Calculated properties

[DFT-r2SCAN] Ga_Si near the SiO2/GaN heterointerface on the polar faces, 2.5 Å into amorphous SiO2 from interface 1 (Ga face, (0001), of GaN), site bonded to 4 O (remark: one site in one model; shallow levels aren't counted): lowest-energy charge state over the entire GaN bandgap = -1 e